DFT results

r2SCAN gives BaLaSn2Ge2 [P-3m1] a crystallographic density Dx of 6.126 g/cm3, an avg. NN distance rNN of 2.957 Å, a lattice parameter a of 4.518 Å, a length of lattice vector c of 10.10 Å and a mean distance between the tin site and the 3 closest atoms of 2.771 Å. r2SCAN+D3(BJ) gives orthorhombic TaVPt₆ [Cmmm] (under biaxial strain of +1.6% in the (001) plane) an average volume per atom of 15.3 Å³ per atom.